Calculated properties

Q: What does DFT-r2SCAN give for cleavage fracture on a (111) plane decorated with Te_Al substitutional defects in Al (Fm-3m) (Γ_Te = 3.63 nm⁻² (1 per 4 primitive 2D cells), cell charge q = 0, cleavage between atomic planes spaced by 2.30 Å, pre-cleavage state with Te in the host) (remark: the guests' form in the crystal is probably only metastable; estimated from the stress that remains)?
A: The out-of-plane expansion at the sheet is 0.37 Å.